{"compound": "TiAuAl", "space_group": "P-6m2", "method": "DFT (PBEsol)", "density of states within about 0.2 eV of the Fermi energy [states/eV per atom]": 0.811, "average Fermi velocity [10⁵ m/s]": 3.024, "energy difference ΔE with respect to the F-43m phase [meV/atom]": -34.21}
{"compound": "triclinic Ga2ZnSTe2Se", "space_group": "P1, no. 1", "system": "+0.8% isotropic strain within the (100) plane", "method": "rev-vdW-DF2", "calculated lowest direct bandgap [eV]": 0.816}